Task: estimate the DFT-r2SCAN result for Y$_{2}$Pt$_{5}$Au [Pbam].
Answer: ΔH$_{f}$ -1.03 eV/atom

Task: estimate the DFT-r2SCAN result for BaCu [P6$_{3}$/mmc].
Answer: ΔH$_{f}$ -0.04 eV/atom

Q: What does DFT-r2SCAN give for NbVW2 [Immm]?
A: The ΔH$_{f}$ is -0.04 eV/atom.

Task: estimate the DFT-PBE result for FeCoBeSi [P4/nmm].
Answer: ΔH$_{f}$ -0.50 eV/atom